Formula  Space group  Theory  N(E) within ~0.4 eV of EF [states/eV per atom]
SrCaAg  P-1, #2  vdW-DF-cx  0.748